First-principles data

* Pca2_1 ZrO2 (100) slab in vacuum (6 cation layers), polar axis c, with 2 × (O replaced by 2 F) on each face per 26 Å² cell: r2SCAN on r2SCAN+rVV10 geometries (remark: not checked against measurements) surface energy σ (mean of both faces, relative to the crystal and free HF and H2O at 0 K) -1.2 J m⁻², ΔE vs. bulk m-phase (P21/c) and free HF and H2O at 0 K -281.8 meV per cation, parent bulk phase energy with the monoclinic (P21/c) bulk set to zero 50.0 meV per cation, total-energy change per oxygen atom of the bare film replaced by 2 F, with uptake of HF and release of H2O (exothermic if negative) -2.204 eV, absolute vacuum-level difference between the two surfaces 0.00 eV
* unsupported 8-cation-layer Hf0.5Zr0.5O2 (-101) slab cleaved from the monoclinic P21/c phase, Hf and Zr in alternate planes, at -1.5% biaxial strain, bare: r2SCAN+rVV10 (remark: not checked against measurements) surface energy σ (mean of both faces, relative to the equally strained crystal) 1.8 J m⁻², relative energy (unstrained monoclinic P21/c bulk taken as zero) 483.5 meV per cation, energy of the equally strained parent crystal relative to the unstrained bulk monoclinic (P21/c) phase 17.9 meV per cation, absolute vacuum-level difference between the two surfaces 0.00 eV
* T-phase (P42/nmc) HfO2 (110) film with 4 layers of metal ions and vacuum on both sides, indexed on a 3.6 × 3.6 × 5.2 Å cell, with 2 H2O taken up on each face per 26 Å² cell: PBEsol on r2SCAN+rVV10 geometries (remark: the same calculation in r2SCAN+rVV10 missed its lab check) surface energy σ (mean of both faces, relative to the crystal and free H2O at 0 K) -0.3 J m⁻²